At the r²SCAN level, Mg₂NiAl (space group P6₃/mmc, no. 194) (uniaxially strained by -1.5% along [11̄00]) shows an electronic DOS in a window of about ±0.2 eV centered on the Fermi energy of 0.311 states/eV per atom, a strain energy per atom of 1.360 meV/atom and a uniaxial stress σ (positive in tension) of -1.812 GPa.
At the HSE06 level, Au4Ni2Li3 (space group C2/m) shows an electronic DOS in a window of about ±0.2 eV centered on the Fermi energy of 0.282 states/eV per atom.
At the r²SCAN level, Hf₄AuCu₂Ga (space group R3̄m, no. 166) shows an electronic DOS in a window of about ±0.2 eV centered on the Fermi energy of 0.833 states/eV per atom, a Voigt–Reuss–Hill shear modulus of 31.63 GPa, a Young's modulus E in the Hill approximation of 88.33 GPa, a single-crystal elastic constant C11 of 195.8 GPa, a single-crystal elastic constant C12 of 124.2 GPa and a single-crystal elastic constant C13 of 106.0 GPa.
According to LDA, D0a NbNi₃ (under +0.75% shear between [010] and [100]) has an electronic DOS in a window of about ±0.2 eV centered on the Fermi energy of 0.651 states/eV per atom.
According to HSE06, CaCo₂Sn₂ (space group I4/mmm, no. 139) has an electronic DOS in a window of about ±0.2 eV centered on the Fermi energy of 0.251 states/eV per atom, a Voigt–Reuss–Hill shear modulus of 44.38 GPa, a Young's modulus E in the Hill approximation of 113.6 GPa, a single-crystal elastic constant C11 of 155.4 GPa, a single-crystal elastic constant C12 of 41.96 GPa and a single-crystal elastic constant C13 of 58.47 GPa.
At the LDA level, hexagonal tungsten carbide (uniaxially strained by -1.5% along [112̄0]) shows an electronic DOS in a window of about ±0.2 eV centered on the Fermi energy of 0.121 states/eV per atom.
According to HISS, W₃Ru₄Ti (space group I4/mmm, no. 139) has an electronic DOS in a window of about ±0.2 eV centered on the Fermi energy of 0.278 states/eV per atom, a Voigt–Reuss–Hill shear modulus of 145.1 GPa, a Young's modulus E in the Hill approximation of 378.8 GPa, a single-crystal elastic constant C11 of 496.0 GPa, a single-crystal elastic constant C12 of 264.1 GPa and a single-crystal elastic constant C13 of 219.3 GPa.
At the r2SCAN+rVV10 level, Rh₄NiAl₅ (space group P4/mmm, no. 123) shows an electronic DOS in a window of about ±0.2 eV centered on the Fermi energy of 0.342 states/eV per atom.
At the PBEsol+SOC level, FeCo₂Pd (space group P3m1, no. 156) shows an electronic DOS in a window of about ±0.2 eV centered on the Fermi energy of 0.965 states/eV per atom, a largest on-site spin moment of 2.654 Bohr magnetons and a largest magnitude of the atomic orbital moment μL of 0.093 Bohr magnetons.
At the OFR2 level, PdAuAgSn₂ (space group P3m1, no. 156) shows an electronic DOS in a window of about ±0.2 eV centered on the Fermi energy of 0.316 states/eV per atom.
At the HSE06 level, Al₂SnN (space group P6₃/mmc, no. 194) shows an electronic DOS in a window of about ±0.2 eV centered on the Fermi energy of 0.282 states/eV per atom.
At the r²SCAN level, Hf₄AuIn₃ (space group I4/mmm, no. 139) shows an electronic DOS in a window of about ±0.2 eV centered on the Fermi energy of 0.654 states/eV per atom.
According to SOGGA, FeMnNi₃ (space group Cmcm, no. 63) has an electronic DOS in a window of about ±0.2 eV centered on the Fermi energy of 0.877 states/eV per atom, a spin polarization around the Fermi energy of -44.27 % and a largest on-site spin moment of 3.192 Bohr magnetons.
According to r²SCAN, Pt₅Cu (space group P6̄2m, no. 189) has an electronic DOS in a window of about ±0.2 eV centered on the Fermi energy of 1.556 states/eV per atom, a Voigt–Reuss–Hill shear modulus of 58.12 GPa, a Young's modulus E in the Hill approximation of 161.7 GPa, a single-crystal elastic constant C11 of 363.2 GPa, a single-crystal elastic constant C12 of 216.4 GPa and a single-crystal elastic constant C13 of 183.1 GPa.
According to LDA, PtNiCuAl (space group Pmmm, no. 47) has an electronic DOS in a window of about ±0.2 eV centered on the Fermi energy of 0.245 states/eV per atom and an avg. Fermi velocity vF of 4.761 10⁵ m/s.
According to HSE06, ordered Zr₂Te₂.₅S₀.₅ (space group C2/m, no. 12) (under biaxial strain of +3% in the (010) plane) has an electronic DOS in a window of about ±0.2 eV centered on the Fermi energy of 0.235 states/eV per atom.